DFT results

[ωB97M-V//ωB97X-D3(BJ)] GaClBr2⁻(g) → GaClBr(g) + Br⁻(g) (remark: not checked against measurements): fragmentation energy at 0 K = 2.20 eV
[RPBE + a wind-force scattering model] Al [Fm-3m], impurity-diffusion jump of one palladium atom into a neighboring aluminum vacancy, 2.83 Å jump with fractional vector 0, 0.5, 0.5 (remark: the same calculation in r2SCAN missed its lab check): wind effective valence times resistivity, K, with the current parallel to the atomic jump (negative sign for a wind force along the electron flow) = -235 micro-ohm cm
[RPBE] interfacial O vacancy in the SiO2/Si(001) model 2, 0.3 Å into the amorphous SiO2 from interface 1, total charge 0, reaction: Si-Si + H2O → Si-OH + H-Si (remark: one path at one site in one model; the bonds that change differ from those named; not checked against measurements): forward barrier height = 0.27 eV, barrier height for the reverse reaction = 1.62 eV, reaction energy (negative = exothermic) = -1.36 eV
[harmonic transition-state theory on rev-vdW-DF2] reaction of an adsorbed hydrogen atom with Pt(CH3)* to yield CH4* and an adsorbed platinum atom on the Si-terminated PtSi(011) facet (unit cell with b < a < c) (remark: this method missed its lab check on barriers; the saddle is only one stage's, and another may be higher; DFT didn't follow the whole path): log₁₀(k1/s⁻¹), forward step, per site with θ = 1 for each adsorbed reactant, T = 200 °C = 4.6, log₁₀(k1/s⁻¹), forward step, per site with θ = 1 for each adsorbed reactant, T = 300 °C = 6.2, log₁₀(k1/s⁻¹), forward step, per site with θ = 1 for each adsorbed reactant, T = 400 °C = 7.3, log10 of the reverse rate constant in s⁻¹ at 300 °C, per site at unit coverages = 9.7
[HSE06-D3(BJ)//r2SCAN+rVV10] a-Ta2O5 slab with 4.7 surface OH per nm², reaction O-H* + MoCl5 → O-MoCl4* + HCl at a full inhibitor layer of butylphosphonic acid (bound by BuPO3H2 + OH* → PC4H10O3* + H2O; 4.7 per nm²), less one molecule per cell,, 1.27 nm² cell (remark: not checked against measurements; one patch of a glass that a learned potential made; other bonds change too; the reference layer relaxed to a lower form; the separated products may be too high; the slab has a lower form): ΔEr for non-interacting reactants going to non-interacting products = -0.05 eV
[HSE06+rVV10 on r2SCAN+rVV10 geometries] isolated Y atom on free-standing monolayer 1H-MoS2 containing a tilt grain boundary of misorientation angle 21.8° made of 5- and 7-membered rings with S-S homoelemental bonds (remark: the same calculation in r2SCAN+rVV10 missed its lab check): −ΔE_ads at the most stable site, relative to the free atom = 6.34 eV, relative energy of the permeation transition state (reference: isolated atom) = -5.23 eV, energy at the global minimum site vs. adatom on the pristine sheet = -3.75 eV, energy at the through-sheet saddle point with respect to an adatom on the defect-free sheet = -2.64 eV
[r2SCAN+rVV10] polar orthorhombic (Pca21) HfO2 with Sc on 12.5% of the cation sites and compensating vacancies on 3.12% of the O sites, (001) film at +2% biaxial strain, one quasi-random Hf28Sc4O62 cell (remark: not checked against measurements): lattice constant a = 5.309 Å, cell length b = 5.130 Å, lattice parameter c = 4.998 Å
[rev-vdW-DF2] reaction TaBr* → Ta* + Br* on N-terminated ε-TaN(10-11) (remark: this method missed its lab check): transition-state energy relative to the adsorbed reactant = 0.56 eV
[rev-vdW-DF2] pristine (0001) face of the α polymorph of Al2O3, ordered monolayer of the carboxylic acid C13H10O2 (R-COOH → RCOO* + H*, R = biphenyl-4-yl, H* on a surface anion), 2.56 molecules per nm², 1 per cell: mean number of adsorbate–substrate bonds = 2 per molecule, mean bond length between adsorbate O and surface Al = 1.88 Å
[r2SCAN] amorphous InGaZnO4 of low density (4.75 g/cm³), O atom (bonded to 2 In and 1 Ga; 3.90 Å from the defect) at interstitial H (charge +1; as a hydroxyl; nearest metals Ga at 2.4 Å, In at 2.7 Å, Ga at 3.3 Å, Zn at 3.5 Å and Ga at 3.7 Å) (remark: not checked against measurements; a learned potential made the glass; without the cell's charged background, about 0.2 eV higher per unit of positive charge; with the core hole its sign may differ): O 1s binding energy shift in the initial-state approximation, relative to the O mean in the pristine film = -0.06 eV, change in the atom's initial-state O 1s binding energy on introducing the defect = 0.32 eV
[RPBE] Al segregated at the Σ3 (112)[1-10] symmetric tilt grain boundary in fcc Cu, one solute atom per 0.63 nm² (remark: the same calculation in r2SCAN missed its lab check): segregation energy at the most stable site, relative to a substitutional site in bulk Cu (negative = favorable segregation) = -0.05 eV
[B2GP-PLYP-D3(BJ)//ωB97X-D3(BJ)] the gas-phase dissociative electron attachment e⁻ + Ta(NtBu)(NEt2)2 → Ta(NtBu)(NEt2)⁻ + NEt2 (remark: not checked against measurements): thermochemical threshold at 0 K = 3.50 eV
[HSE06 on r2SCAN geometries] non-crystalline In–Ga–Zn oxide with [In]:[Ga]:[Zn] = 3:1:2, H atom (neighbours Ga at 1.68 Å (which has 4 O), In at 1.90 Å (5 O), Zn at 2.16 Å (4 O); nearest O at 2.41 and 2.44 Å) at interstitial H (charge -1; as H on metal; nearest metals Ga at 1.7 Å, In at 1.9 Å, Zn at 2.2 Å, Ga at 3.0 Å and In at 3.4 Å) (remark: such values missed their lab check, which had only other elements; a learned potential made the glass; the structure isn't a minimum in HSE06; usually not the lowest form at this charge): ²H QCC (C_Q) = 0.079 MHz, EFG asymmetry parameter η = 0.28
[RPBE//r2SCAN+rVV10] hydroxylated (-111) surface of monoclinic HfO2, bearing 2.3 terminal and 2.3 bridging OH groups per square nanometre, reaction O-Hf(NEtMe)3* + O3 → O-Hf(NEtMe)2(NMeCHMe-OOOH)* (oxidant's insertion; following O-H* + Hf(NEtMe)4 → O-Hf(NEtMe)3* + HNEtMe; the grafted Hf is bonded to two O of the surface), 1.31 nm² cell (remark: not checked against measurements; a barrierless path may exist; a higher saddle may lie on the way; a lower path may exist; a spin crossing wasn't calculated; one determinant describes ozone poorly): activation barrier from an intermediate = 0.85 eV, ETS − E(separated reactants) = -0.06 eV, activation energy for the back reaction = 1.41 eV
[r2SCAN ΔSCF] diamond cubic Si, silver at an interstitial site (Ag_i), charge +1, atom: Si with 4 Si at 2.33 to 2.44 Å and 1 Ag at 2.50 Å, 2.5 Å from the defect (remark: such values missed their lab check; one k-point can split like atoms by about 0.3 eV; the frozen core may make Si's shifts 10 to 20% too large): binding-energy shift of the Si 2p photoemission peak from its position in the defect-free material = 0.55 eV, Si 2p initial-state CLS vs. defect-free bulk = 0.63 eV, final-state contribution to the Si 2p core-level shift relative to the perfect crystal = -0.08 eV
[PBEsol on rescaled r2SCAN geometries] an extra Cl atom in amorphous Ta2N, in one cell, at the most stable site, with nearby atoms Ta 2.51, Ta 2.56, Ta 2.67, Ta 2.68, Ta 2.78, N 2.79 Å away, without zero-point energy (remark: not checked against measurements; the glass itself settled at a site, which makes this unsure; a most stable site has a host atom moved to another place, and a lower one may have been missed; a learned potential made the glass): dissolution energy per atom from gaseous Cl2 at the most stable site = -1.30 eV